DFT results

HSEsol run on trigonal Zn3SeTe2 [P3m1, No. 156] finished: calculated smallest direct gap = 1.454 eV
DFT (PBEsol) run on monoclinic Sc7AlN8 [C2/m, No. 12], +2.4% uniaxial strain along [100], other dimensions held (remark: doubtful: the gap is so narrow that the bands may be crossed or inverted) finished: calculated smallest direct gap = 0.795 eV
PBE+D3(BJ) run on HfSSe [P3m1] finished: calculated smallest direct gap = 1.574 eV
PBE0@PBE run on 14H-silicon carbide [P3m1, No. 156], +0.8% biaxial strain in the (0001) plane finished: calculated smallest direct gap = 4.592 eV [expt.: unstrained SiC (cubic, F-43m): smallest direct gap 6.0 eV (300 K)]